First-principles data

Al2AgCu (P4/mmm, No. 123) by r2SCAN → shear modulus G 14.8 GPa, elastic modulus (E) 42.4 GPa, Poisson ratio (ν) 0.44, mass density 6.32 g/cm³, bulk modulus −V(∂P/∂V) 108 GPa, universal anisotropy index (5G_V/GR + KV/KR − 6) 11
Rb2PbThSe4 (P2/m) by r2SCAN+rVV10 → enthalpy of formation -1.54 eV atom⁻¹
AlSmGe (I4_1md, No. 109) by r2SCAN → EFG tensor eigenvalue Vzz for Al -0.29 ×10²¹ V/m², asymmetry parameter η of the Al EFG tensor 0.50, modulus of the aluminum nuclear quadrupole coupling e²Qq/h 1.04 MHz, highest pure quadrupole resonance frequency of aluminum 0.299 MHz, EFG tensor eigenvalue Vzz for Ge -1.86 ×10²¹ V/m², asymmetry parameter η of the Ge EFG tensor 0.36
Fe8Sc3Y (R3m, No. 160) by r2SCAN → smallest iron–iron separation d_min 2.49 Å, Sc–Fe nearest-neighbor distance 2.89 Å, Y–Fe nearest-neighbor distance 2.96 Å
TaTeS (P2_1/m, No. 11) by r2SCAN+rVV10 → Im ε_inter at ħω = 0.5 eV 25, Im ε_inter at ħω = 0.75 eV 21, Im ε_inter at ħω = 1 eV 19, Im ε_inter at ħω = 1.25 eV 16, Im ε_inter at ħω = 1.5 eV 12, Im ε_inter at ħω = 2 eV 7.0
Sc(TeO3)F (Pnna) by HSE06 → computed energy gap 4.59 eV
Mn8TaHf3 (P1, No. 1) by r2SCAN → Hf 5d partial density of states at the Fermi level per eV per Hf atom 0.63, Ta 5d partial density of states at the Fermi level per eV per Ta atom 0.81, Mn 3d partial density of states at the Fermi level per eV per Mn atom 0.52
Ga2Pd4La3 (C2/m, No. 12) by r2SCAN (remark: metallic, and in good metals electrons carry most of the heat) → bulk modulus divided by modulus of rigidity 4.02, P-wave velocity VP 3.75 km/s, transverse speed of sound 1.62 km/s, vm 1.83 km/s, TD 194 K, κL,min 0.49 W m⁻¹ K⁻¹
Cs5InP4Se12 (P4_2/m, No. 84) by r2SCAN+rVV10 → electron occupation of the 5p subshell per cesium atom 6.0, cesium 5p band centre (filled states only, valence band top at zero) -8.00 eV, electron occupation of the 5s subshell per indium atom 1.0, indium 5s band centre (filled states only, valence band top at zero) -5.96 eV, electron occupation of the 5p subshell per indium atom 1.6, electron occupation of the 3p subshell per phosphorus atom 3.0
Mn2CuBa2F14 (C2/c, No. 15) by r2SCAN+U → enthalpy of formation -3.01 eV atom⁻¹
CaAlPaO5 (C2/c) by r2SCAN → electron effective mass along the c axis 13 mₑ
TiMnGeO6 (P4_2nm, No. 102) by r2SCAN+U → average Bader charge of Mn 2.07 e, average Bader charge of Ti 2.43 e, average Bader charge of Ge 2.58 e, average Bader charge of O -1.18 e